1. Bi$_{2}$O$_{2}$Se (bismuth oxyselenide) [I4/mmm], at 10 GPa: PET-OMAD-S (machine-learned potential) (remark: without LO-TO splitting) top zone-centre optical mode 464 cm^-1